First-principles data

cleavage of the Si–Si bond in the Si cluster model SiH2(OH)-SiH3 by aqueous HF2⁻, associative attack at 1 molar etchant, with 3 more water molecules included explicitly
functional: ωB97M-V/SMD//B3LYP-D4
remark: this method missed its lab check
electronic energy of the reactant complex relative to the isolated reactants: -34.1 kJ/mol
ΔE_elec of TS1 (Si-F formation) vs. separated reactants: -12.0 kJ/mol
electronic energy of adduct IM1 with respect to the separated reactants: -27.2 kJ/mol
TS2 electronic energy referenced to the free reactants (Si-Si bond-breaking step): 1.8 kJ/mol
ΔE_elec of INT2 (bond broken, new group on the center) vs. separated reactants: -3.7 kJ/mol
ΔEel of the H-transfer transition state TS3 vs. separated reactants: 7.0 kJ/mol

breakdown of SiH3SiH2SiH2 already adsorbed on Co/Si-terminated CoSi(100) into SiH3SiH2* and SiH2*
functional: RPBE//rev-vdW-DF2
remark: an adsorbate has partly split; only an estimate, as no saddle converged
Ea from the adsorbed reactant: 0.61 eV

Si(111), with one Cl on each top Si atom, etch step (*Si)3SiCl + HF(g) → (*Si)3SiF + HCl(g) (HF replacing Cl), 1.15 nm² cell
functional: r2SCAN+rVV10
Si–F distance of the newly created bond at the product geometry: 1.61 Å

the second intermediate in the aqueous cleavage of the Si-O bond of Si(OSiH3)2(OH)-OH (a cluster model of SiO2) by HF2⁻, 3 further explicit waters, etchant at 1 mol/L, associative path; at this point: adduct
functional: ωB97M-V/SMD//B3LYP-D4
Wiberg bond order between the central Si and the leaving O: 0.41
IAO charge on the central Si atom: 1.91 e
IAO-derived partial atomic charge on the O being displaced: -0.73 e
bond order (Wiberg) of the new Si–F linkage: 0.48

amorphous InGaZnO_x (In/Ga/Zn molar ratio 3/2/1), In atom (bonded to 6 O at 2.13 to 2.33 Å), pristine, quenched model 2
functional: r2SCAN with semicore states
remark: such values missed their lab check, which had only other elements; a learned potential made the glass
¹¹⁵In quadrupolar coupling constant C_Q: 200 MHz

hafnium(IV) silicate in I4_1/amd, Mg_Hf, Δμi = 0 for all elements, relative to the elemental phases
functional: hybrid DFT (HSE06)
remark: a hybrid suits this metal reservoir poorly; not checked against measurements
formation energy with the Fermi level at midgap: 4.34 eV
most stable charge state with the Fermi level at midgap: -2 e
charge-state 0 formation energy (EF at the VB maximum): 9.20 eV
charge-state -2 formation energy (EF at the VB maximum): 11.55 eV

the gas-phase dissociative ionization e⁻ + PdCpF → PdCp + F⁺ + 2 e⁻
functional: ωB97M-V//ωB97X-D3(BJ)
remark: not checked against measurements; a ground state's spin is unsure; a structure keeps a stray imaginary mode
thermochemical threshold at 0 K: 21.01 eV

gaseous RuBr(CO)2⁺, singlet, cation of: bromodicarbonylruthenium
functional: ωB97X-D3(BJ)
Hirshfeld charge on Ru: 0.65 e
Hirshfeld charge on Br: 0.02 e
net Hirshfeld charge of each carbonyl (CO) ligand: 0.17 e

Mo (110), bare, reaction [C5H4N]* + Mo(PhEt)2 → [C5H4N]Mo(PhEt)* + PhEt (Mo(PhEt)2 = bis(ethylbenzene)molybdenum) at a full inhibitor layer of pyridine (bound by pyridine → C5H4N* + ½ H2; 4.6 per nm²), 1.54 nm² supercell
functional: optB88-vdW//r2SCAN+rVV10
remark: not checked against measurements; a structure isn't fully relaxed; from a constrained structure, not a true saddle
transition-state energy relative to the separated reactants: 2.42 eV
Ea from the adsorbed state: 3.40 eV

gas-phase dissociative ionization e⁻ + InH2Ph → InHPh + H⁺ + 2 e⁻
functional: ωB97M-V//ωB97X-D3(BJ)
remark: not checked against measurements
thermochemical threshold at 0 K: 16.55 eV

unsupported 8-cation-layer HfO2 (101) slab cleaved from the centrosymmetric orthorhombic Pbcn phase, indices for (a, b, c) = (4.9, 5.7, 5.2) Å, 3 H2O(ads) per 41 Å² on each side
functional: PBEsol on r2SCAN+rVV10 geometries
remark: not checked against measurements
formation energy relative to monoclinic P21/c bulk and gas-phase H2O at 0 K: 79.7 meV per cation
bulk energy difference ΔE, parent phase minus monoclinic (P21/c) phase: 133.1 meV per cation

reduced-density amorphous InGaZnO4 (ρ = 5.24 g cm⁻³), Zn atom (bonded to 4 O at 1.93 to 2.04 Å), pristine, quenched model 4
functional: r2SCAN with semicore states
remark: such values missed their lab check; a learned potential made the glass
electric quadrupole interaction constant C_Q(⁶⁷Zn): 17.4 MHz